Compound	Symmetry	System	Method	Result
TaRe2Mo2P5	Amm2	at 7.5 GPa	PBE	lattice constant a 3.164 Å; lattice constant b 3.224 Å; lattice constant c 27.91 Å; density 10.50 g/cm³; mean distance to the nearest neighbour 2.436 Å; shortest distance from Ta to its first shell of neighbours 2.469 Å
Hf3Zr2C2N3	Cm, No. 8	+3% biaxial strain in the (100) plane	PBE	lattice constant a 10.73 Å; lattice constant b 3.355 Å; lattice constant c 8.230 Å; density 10.20 g/cm³; mean distance to the nearest neighbour 2.291 Å; shortest distance from Zr to its first shell of neighbours 2.327 Å
Ta4MoC5	R-3m, No. 166	+1.5% biaxial strain in the (10-10) plane	PBEsol	lattice constant a 3.114 Å; lattice constant c 38.76 Å; density 13.30 g/cm³; mean distance to the nearest neighbour 2.209 Å; shortest distance from Ta to its first shell of neighbours 2.208 Å; longest distance from Ta to its first shell of neighbours 2.242 Å
InAl2N3	P3m1, No. 156	-	PBE	lattice constant a 3.254 Å; lattice constant c 8.083 Å; density 4.721 g/cm³; mean distance to the nearest neighbour 1.935 Å; shortest distance from Al to its first shell of neighbours 1.870 Å; longest distance from Al to its first shell of neighbours 1.973 Å